Computed values

Formula & Symmetry & System & Functional & Remark & Result \\
\hline
Rb2PdH6 & Fm-3m & - & MS1 & - & formation enthalpy -0.31 eV per atom \\
WCo & Pmma & +1.5% biaxial strain in the (001) plane & LDA & - & theoretical E$_{gap}$ 0.00 eV \\
Li$_{2}$TiCrS$_{4}$ & P2/m & - & MACE-MPA-0 (machine-learned potential) & - & formation enthalpy -1.18 eV per atom \\
silver tetrathiophosphate & Pmn2$_{1}$ & +1.5% biaxial strain in the (001) plane & HSE06 & without LO-TO splitting & ω$_{max}$(Γ) 543 cm-1 \\